ScNi4Al [P4/mmm] / r2SCAN meta-GGA / E_form -0.47 eV atom⁻¹
MgMnH3 [Pm-3m] / r2SCAN meta-GGA / E_form -0.07 eV atom⁻¹
Li5Hg2As3Se12 [I-4] / DFT (PBEsol) / E_form -0.45 eV atom⁻¹
K2TlBiCl6 [Pc] / r²SCAN+rVV10 / E_form -1.68 eV atom⁻¹
LiMoP2O7 [C2] / r2SCAN meta-GGA / E_form -2.29 eV atom⁻¹
PaTiSe4 [P2/m] / r²SCAN+rVV10 / E_form -1.40 eV atom⁻¹
Na2MgSn [Cmcm] / DFT (PBE) / E_form -0.14 eV atom⁻¹
antiperovskite Y3TlC [Pm-3m] / r2SCAN meta-GGA / E_form -0.64 eV atom⁻¹
ordered Cd0.25Zn0.75S [Pmn21] / r2SCAN meta-GGA / E_form -0.93 eV atom⁻¹
Ruddlesden–Popper K2La2Ti3O10 / r²SCAN+rVV10 / E_form -3.38 eV atom⁻¹
EuZnAlO4 [R3m] / r2SCAN meta-GGA / E_form -2.68 eV atom⁻¹
ZrPt [Pnma] / r2SCAN meta-GGA / E_form -1.19 eV atom⁻¹ [lab value: ZrPt (Cmcm): formation enthalpy -190 kJ/mol, or -0.99 eV/atom]
B2O3 [Cc] / r2SCAN meta-GGA / E_form -2.52 eV atom⁻¹ [lab value: B2O3 (phase not stated): formation enthalpy -1263.6 kJ/mol (298 K)]
Ca2SnBr6 [P-3m1] / r²SCAN+rVV10 / E_form -1.79 eV atom⁻¹
BOF [Pbca] / r²SCAN+D4 / E_form -2.77 eV atom⁻¹ [lab value: B3O3F3 (phase not stated): formation enthalpy -2454 kJ/mol (298.15 K, solution calorimetry)]
ZnP2O6 [I-42m], without spin polarization / r2SCAN meta-GGA / E_form -2.19 eV atom⁻¹ [lab value: ZnP2O6 (phase not stated): formation enthalpy -497.9 kcal/mol (single crystal, 298.15 K)]